| Formula | Symmetry | Theory | Remark | net spin moment [Bohr magnetons per atom] |
|---|---|---|---|---|
| AgGa$_{5}$S$_{8}$ | P$\bar{4}$2m, #111 | DFT-r2SCAN | - | 0.00 |
| TiNb$_{3}$C$_{3}$ | Pm$\bar{3}$m, #221 | DFT-PBEsol | - | 0.00 |
| BaSr$_{7}$Ga$_{4}$Nb$_{4}$O$_{24}$ | P$\bar{4}$, #81 | PBE0 | - | 0.00 |
| Ba$_{3}$Dy$_{2}$Zn$_{2}$As$_{2}$O$_{5}$ | P4$_{2}$/mnm, #136 | r2SCAN+rVV10 | 4f moments left out | 0.00 |
| Zn$_{2}$InOF$_{5}$ | Cmmm, #65 | r2SCAN+rVV10 | - | 0.00 |
| Ca$_{3}$MgGeN$_{4}$ | Pnna, #52 | DFT-r2SCAN | - | 0.00 |
| Cu$_{5}$V$_{2}$O$_{8}$ | P$\bar{1}$, #2 | r2SCAN+U | the magnetic order is undecided | 0.07 |
| Ca$_{3}$LaInO$_{4}$ | I4mm, #107 | DFT-r2SCAN | - | 0.00 |